DFT results

Fe6CoAl (R-3m) was studied in r2SCAN with spin-orbit coupling in second variation, where its r2SCAN m_orb at the site with the largest local moment equals 0.041 μ_B.

CaFeB (P4/nmm) was studied in r2SCAN with spin-orbit coupling in second variation, where its r2SCAN m_orb at the site with the largest local moment equals 0.037 μ_B.

Mn5Ga (Cmmm) was studied in r2SCAN with spin-orbit coupling in second variation, where its r2SCAN m_orb at the site with the largest local moment equals 0.002 μ_B.

ThFe4B (P6/mmm) was studied in r2SCAN with spin-orbit coupling in second variation, where its r2SCAN m_orb at the site with the largest local moment equals 0.024 μ_B.

Within r2SCAN with spin-orbit coupling in second variation, CaFe4B4 (P42/n) is found to have a r2SCAN m_orb at the site with the largest local moment of 0.028 μ_B.

Within r2SCAN with spin-orbit coupling in second variation, Li3Ni4Cu (Pmna) is found to have a r2SCAN m_orb at the site with the largest local moment of 0.039 μ_B.

ThCr2Si2-type KNi2Se2 (I4/mmm) was studied in r2SCAN with spin-orbit coupling in second variation, where its r2SCAN m_orb at the site with the largest local moment equals 0.089 μ_B.

FeGa (R-3m) was studied in r2SCAN with spin-orbit coupling in second variation, where its r2SCAN m_orb at the site with the largest local moment equals 0.063 μ_B.